At the HSE06 on r2SCAN geometries level, a Ga atom (neighbours O at 1.85, 1.86, 1.86 and 1.86 Å; nearest metal In at 2.97 Å; 3.5 Å from the defect) at an O vacancy holding one H (charge 0; as H on metal; the missing O was bonded to 1 In, 1 Ga and 1 Zn; nearest metals In at 2.1 Å, Zn at 2.1 Å, Ga at 3.0 Å, Ga at 3.5 Å and Zn at 3.7 Å) in low-density non-crystalline InGaZnO$_4$ (mass density 4.75 g/cm³) (remark: a learned potential made the glass; this form is never the stable one in HSE06) shows an atomic s spin population ρ$_s$ in the PAW sphere of 0.002 electrons, a p-electron spin moment of the atom within its PAW sphere of -0.001 electrons and a d-projected spin population within the atomic PAW sphere of 0.002 electrons.